First-principles data

AlIn3N3P (P3m1) was studied in r2SCAN+D4, where its density of states within about 0.4 eV of the Fermi energy equals 0.079 states/eV per atom.
Ni2CoHf2Si4 (P3m1) was studied in r²SCAN, where its density of states within about 0.4 eV of the Fermi energy equals 0.493 states/eV per atom.
Within HISS, Ni4Co(100) surface (I4/m) (8.2 Å slab) is found to have a calculated band-gap energy of 0.00 eV.
Within PET-OMAD-S (machine-learned potential), neutral Va_Si (site 5 of 9) in SnSi3 (P3m1) (48-atom host supercell, Si-rich regime) is found to have a formation enthalpy of 1.40 eV.
The (010) surface of MnFeS3 (P21/m) (6.5 Å film) was studied in PBEsol+DMFT, where its maximum dynamically screened moment of a d shell in the paramagnetic state equals 1.452 μ_B, its highest instantaneous on-site magnetic moment of the d electrons equals 2.346 μ_B and its quasiparticle mass renormalisation equals 2.345.
Within HSE06, Bi substituting for Sb in Ca2Au2PSb (P3m1) (1 in 9) is found to have a substitution energy of 0.74 eV.
Co3Rh2 (I4/mmm) was studied in SevenNet-0 (machine-learned potential), where its bulk modulus K equals 234 GPa.
Within PBEsol, InCdLiSe3 (P1) is found to have a volume of 26.5 Å³/atom.
AlTaN2(11-20) surface (P3m1) (7.8 Å slab) was studied in AM05, where its density of states within about 0.2 eV of the Fermi energy equals 0.311 states/eV per atom.
Nb2WTiO8 (Cmmm) was studied in PET-MAD-S 1.6 (machine-learned potential), where its volume equals 11.3 Å³/atom.
Within rVV10, NiMg2Br6 (C2/m) (remark: without LO-TO splitting) is found to have a highest-frequency Γ mode without LO–TO splitting of 284 cm-1.
Within HSE12, a 2D form of Mg2SeI2 (R-3m) (1L) is found to have an electron affinity (EA) of 3.14 eV.
Within WC, HfYP2(11-20) surface (R-3m) (5.7 Å slab) is found to have a calculated band-gap energy of 0.00 eV.
Within r²SCAN, a (001) slab of Sn7Au2Ni4 (approximately 8 Å thick, indexed in the unit cell of the ordered structure) is found to have a density of states within about 0.2 eV of the Fermi energy of 0.582 states/eV per atom.
Ag_Hg (site 1 of 2) in ZnHgTe2 (P2) (1/6 substitution) was studied in r²SCAN, where its cell length a equals 6.337 angstrom, its lattice parameter b equals 6.307 angstrom, its cell parameter along the c axis equals 9.959 angstrom, its average nearest-neighbor distance at the 4-coordinate dopant site equals 2.767 angstrom and its change in average atomic volume equals -1.181 %.
Within r2SCAN50, neutral Va_O in CoK5SeO2 (P4/mmm) (36-atom simulation cell) (remark: doubtful: the run may have ended in a false, metastable or unconverged electronic or spin state) is found to have a calculated widest band gap in the vicinity of the Fermi level of 1.978 eV and a calculated energy gap between occupied and unoccupied states of 0.000 eV.